Task: estimate the transition-state theory on r2SCAN+rVV10 result for the reaction [CHO2]* + Ru(tmm)(CO)3 → [CHO2]Ru(tmm)(CO)2* + CO (Ru(tmm)(CO)3 = tricarbonyl(trimethylenemethane)ruthenium) at a full inhibitor layer of HCOOH (bound by HCOOH + OH* → CHO2* + H2O; 4.1 per nm²), less one molecule per cell, on OH-terminated amorphous SiO₂ (4.1 OH nm⁻²) (at a gas pressure of 10 Pa, in a 1.45 nm² simulation cell) (remark: not checked against measurements; an unconfirmed saddle; one patch of a glass that a learned potential made; the slab has a lower form; with estimated vibrations).
Answer: log10 of the net rate per site in s⁻¹ at 150 °C, ignoring competing reactions -15.9, log10 of the net rate per site in s⁻¹ at 250 °C, ignoring competing reactions -13.2 and log10 of the net rate per site in s⁻¹ at 350 °C, ignoring competing reactions -11.3